crystal & space group & case & functional & result \\
\hline
A15 Zr3Sn & - & antimony atom occupying a tin lattice site (Sb(Sn)), substitution level 1/8 & GGA-PBEsol & substitution energy -0.20 eV \\
AuHO2 & Pmn2_1, #31 & 2D sheet, 1-layer-thick film & HSE06@PBE & calculated smallest direct gap 3.379 eV \\